Formula, Symmetry, Case, Method, Remark, Result
ZrRuRhGa, F-43m, "Hf atom occupying a Zr lattice site, 1 in every 8 substituted", PBEsol, -, substitutional energy -0.2 eV
Ag2Al2STe3, C2, "Br substituting for S, 1 in 4", HSE06, doubtful: it includes the strain energy of another functional's geometry, substitutional energy 2.0 eV
TiAuZn2, F-43m, "(110) surface, 8.8 Å film", BEEF-vdW, doubtful: it includes the strain energy of another functional's geometry, γ_surf 1.1 J/m²
ordered TaW0.5Mo0.5P2, P-6m2, "Nb atom occupying a Ta lattice site, 1 in every 8 substituted", PBEsol, -, mean density of states in a window of roughly ±0.4 eV centred on E_F 0.413 states/eV per atom
MnAu14Ge, Amm2, "neutral Au vacancy (site 7 of 7), 32-atom cell", r2SCAN, -, average outward displacement of the defect's nearest neighbors -0.072 Å; max. displacement of host atoms 0.343 Å
Hf6PtSe2(10-10), P-62m, 12.8 Å thick, HSE06, -, vacuum work function 3.8 eV
SrMg2Zn2In2, R-3m, "(11-20) surface, 4.6 Å film", HSE06, -, vacuum work function 3.7 eV
Pb3SnS4, P21/m, "Sb atom occupying a Pb lattice site (site 2 of 3), 1 in every 12 substituted", PET-OMAD-S (machine-learned potential), -, substitutional energy 0.9 eV
CaAg4P2, Cmmm, "neutral native Ca interstitial, 35-atom supercell", HSE06, -, mean density of states in a window of roughly ±0.4 eV centred on E_F 0.176 states/eV per atom
K2PuCl6, C2/m, "(001) surface, 12.0 Å film", PBEsol, -, magnetization M 0.4 μ_B/atom
Heusler ScAu2Al, -, "Cd atom occupying an Al lattice site, 1 in every 8 substituted", r2SCAN, -, unit cell dimension a 6.567 Å; average distance from the impurity site to the 8 nearest atoms 2.938 Å; volume change per atom 0.865 %
Zr2RhAu6(010), C2/m, 5.8 Å thick, r2SCAN, -, mean density of states in a window of roughly ±0.2 eV centred on E_F 0.504 states/eV per atom
BaIr8P4(110), I4/m, 7.3 Å thick, HSEsol, -, mean density of states in a window of roughly ±0.2 eV centred on E_F 0.268 states/eV per atom
MnAu3, I4/mmm, -, r2SCAN, -, bulk modulus 139 GPa
YVO3, Pnma, "(100) surface, 5.6 Å film", PBEsol, -, vacuum work function 3.2 eV
In8P3As2Sb3, Cm, "neutral In vacancy (site 3 of 8), 48-atom cell", PBEsol, "doubtful: the moment doesn't fit the electron count, so bands are partly filled on this k-mesh", theoretical energy separation between the highest filled and lowest empty states 0.000 eV
Sc2AgGa, P4/mmm, "neutral Ag-on-Ga antisite, 32-atom cell, from the pure elements", vdW-DF2, doubtful: it includes the strain energy of another functional's geometry, formation energy E_f 0.6 eV
TiTaW2(110), F-43m, 11.2 Å thick, HSE06, -, vacuum work function 4.8 eV
Ti7C3N4, R-3m, "B atom occupying a N lattice site (site 2 of 2), doped with 25% boron", r2SCAN, -, mean density of states in a window of roughly ±0.4 eV centred on E_F 0.334 states/eV per atom
Ga14SiAl5B5As25, Cm, -, HSE06, -, theoretical largest energy gap near the Fermi level 1.267 eV; theoretical energy separation between the highest filled and lowest empty states 0.000 eV
Ti5Nb5Si6, Cm, "neutral Si monovacancy (site 2 of 4), 48-atom simulation cell, with respect to the elemental phases", HSE06, doubtful: it includes the strain energy of another functional's geometry, formation energy E_f 3.9 eV
TaTi2O6(11-20), P-31m, 9.9 Å thick, HSE12s, -, theoretical E_gap 1.8 eV
AgNbSe3, Cmcm, "(100) surface, 6.9 Å film", HSE06, -, theoretical direct band gap 0.921 eV
Y2HfN3(110), I4/mmm, 9.5 Å thick, r2SCAN, doubtful, vacuum work function 1.6 eV
CrRh2Sb, I4/mmm, "Mn atom occupying a Cr lattice site, 1 in every 8 substituted", PBEsol, -, substitutional energy -0.3 eV
CuAg4Au3Al, Cm, -, PET-OMat-S (machine-learned potential), -, formation energy from the elements -0.1 eV atom⁻¹
TeSe5, C2, -, PBEsol, -, lowest zone-centre optic mode frequency (negative when imaginary) 60.69 cm⁻¹
LaCrOSe2, C2/m, -, r2SCAN, -, shortest interatomic distance d_min 1.994 Å
Ag2AuVS4, I-42m, "(100) surface, 11.1 Å film", HSEsol+SOC, doubtful: this k-mesh is coarse for a metal, ionization potential (IP) 6.4 eV
L12 NbRu3, Pm-3m, "Si substituting for Nb, 25% Si", r2SCAN, -, mean density of states in a window of roughly ±0.4 eV centred on E_F 1.010 states/eV per atom
RuCoNi2(11-20), P-6m2, 3.8 Å thick, WC, -, magnetization M 0.8 μ_B/atom
TiSbSe4, -, "neutral Se monovacancy (next to 2 Sb and 1 Ti) in a sheet, 36-atom supercell", PBEsol, -, thickness d from the bottommost to the topmost atom 3.510 Å; average outward displacement of the defect's nearest neighbors 0.112 Å; max. displacement of host atoms 0.529 Å